Task: estimate the r²SCAN+rVV10 result for the etch step (*Si)(*SiH)2Si(NH2) + H2O(g) → (*Si)(*SiH)Si(NH2)(OH) + *SiH2 (H2O breaking the Si-Si chain bond) on Si(110), with one H on each top Si atom (1.25 nm² cell).
Answer: change in the cell's outward dipole (at the transition state, from the surface before the step) 0.06 e Å, Hirshfeld charge of the reacting O atom (at the transition state) -0.24 e, Hirshfeld charge of the reacting H atom (at the transition state) 0.01 e and change in the cell's outward dipole (with the products adsorbed, from the surface before the step) 0.17 e Å